Calculated properties

A surface Mo atom (bonded to 10 Mo, and to Cl of the adsorbate; 1.2 Å below the adsorbate-free surface's top heavy atom) beside reacted BCl3 (split into BCl2 (on Mo and O) and Cl (on Mo)) on Mo(110), with half a layer of O in threefold hollows (2×1) (coverage 0.89 per nm²) was studied in PBEsol ΔSCF on r2SCAN+rVV10 geometries (remark: its lab check passed, but had no case like this; other products may be lower), where its Fermi-referenced Mo 3d5/2 XPS binding energy calibrated to a single measured peak equals 227.64 eV and its ΔE$_B$(Mo 3d5/2) relative to the substrate line equals -0.26 eV.